Computed values

crystal; system; method; remark; trap energy E_T − E_V for the +2/+1 transition, with respect to the a-Al2O3 valence band [eV]
V_O with 2 added H near the a-Al2O3/a-SiO2 interface; in the amorphous Al2O3, 1.2 Å away from interface 1; TASK; "one site in one model; a metastable level in HSE06; the defect moves or rebonds away from this site; the same calculation in HSE06 missed its lab check"; 3.08